First-principles data

* Ni2Ru2Mo (I4mm), +4.5% shear strain between [001] and [110]: PET-OMat-S (machine-learned potential) wavenumber of the lowest-lying optical phonon at the Brillouin zone centre (negative if imaginary) 105.2 1/cm
* YGa2Ge2 (P-3m1): vdW-DF2 cell volume per atom 24.1 Å³ per atom
* CdCuKS2 (Cmme): PET-OMAD-S (machine-learned potential) ω_max(Γ) of the simulation cell 406.4 1/cm
* Sc2CuPd (Fm-3m), on the lattice of PdCuAl2: DFT (LDA) (remark: without LO-TO splitting) top zone-centre optical mode 321 1/cm
* InCuSb (P3m1): OFR2 ΔH_f 0.08 eV per atom
* BaHfSiO5 (C2/c): SevenNet-0+D3(BJ) (machine-learned potential) cell volume per atom 14.3 Å³ per atom
* CoTiCrSi (F-43m), on the lattice of CrMnCoSi: r2SCAN-L net magnetic moment μ 0.25 Bohr magnetons per atom
* MgPt2In (Cmcm): HISS N(E) within ~0.2 eV of E_F 0.196 states/eV per atom